When Sn2GeC (#156) is calculated with DFT-LDA, the mean Fermi velocity ⟨vF⟩ is 4.152 10⁵ m/s.